1. Ba2AgAuO4 (C2/m), +1.12% shear strain between [100] and [001]: DFT-HSE06 average distance from each atom to its closest neighbor 2.179 Å, distance from barium to the closest atom in its first coordination shell 2.700 Å, distance from barium to the furthest atom in its first coordination sphere 2.754 Å
2. La2NiSb (No. 38), lattice parameters set to Sc2NiSb values: DFT-r2SCAN average distance from each atom to its closest neighbor 2.576 Å, first-shell ⟨d⟩ at the La site 2.950 Å
3. Rh3NiGa2 (P-3m1), +2.25% shear strain between [0001] and [11-20]: DFT-r2SCAN average distance from each atom to its closest neighbor 2.540 Å, distance from nickel to the closest atom in its first coordination shell 2.563 Å, distance from nickel to the furthest atom in its first coordination sphere 2.962 Å
4. Pt2S3Se (No. 6), lattice parameters set to Sn2S3Se values: r2SCAN+rVV10 average distance from each atom to its closest neighbor 2.435 Å, mean bond length between the Pt site and its 6 nearest neighbours 2.452 Å
5. Nb2VRh (No. 123), (001) biaxial strain, ε∥ = +4.5%, ε⊥ = 0: DFT-r2SCAN average distance from each atom to its closest neighbor 2.805 Å, distance from vanadium to the closest atom in its first coordination shell 2.793 Å, distance from vanadium to the furthest atom in its first coordination sphere 2.793 Å
6. ZnZr3 (No. 59), lattice parameters set to MgZr3 values: DFT-r2SCAN average distance from each atom to its closest neighbor 3.104 Å, mean bond length between the Zn site and its 12 nearest neighbours 3.173 Å
7. epsilon-Ti2N, (110) biaxial strain, ε∥ = -3%, ε⊥ = 0: DFT-PBEsol average distance from each atom to its closest neighbor 2.007 Å, distance from titanium to the closest atom in its first coordination shell 1.993 Å, distance from titanium to the furthest atom in its first coordination sphere 2.048 Å
8. Ba3Al3Ge2SbO14 (P321), on the lattice of Ba3Ga3Ge2SbO14: DFT-r2SCAN average distance from each atom to its closest neighbor 1.898 Å, mean bond length between the Al site and its 4 nearest neighbours 1.791 Å
9. GeSeH2 (No. 8), lattice parameters set to GeSH2 values: r2SCAN+rVV10 average distance from each atom to its closest neighbor 1.612 Å, mean bond length between the Se site and its 3 nearest neighbours 2.478 Å
10. chalcopyrite CdSnP2 (I-42d), +4.5% shear strain between [001] and [100]: DFT-HSE06 average distance from each atom to its closest neighbor 2.526 Å, distance from cadmium to the closest atom in its first coordination shell 2.571 Å, distance from cadmium to the furthest atom in its first coordination sphere 2.593 Å
11. YRu2Cu2C (P4/mmm), on the lattice of YRu2Zn2C: DFT-r2SCAN average distance from each atom to its closest neighbor 2.251 Å, mean bond length between the Cu site and its 5 nearest neighbours 2.508 Å
12. alpha-GeSe (Pnma), +1% uniaxial strain along [010], other dimensions held: r2SCAN+rVV10 average distance from each atom to its closest neighbor 2.553 Å, distance from selenium to the closest atom in its first coordination shell 2.553 Å, distance from selenium to the furthest atom in its first coordination sphere 2.571 Å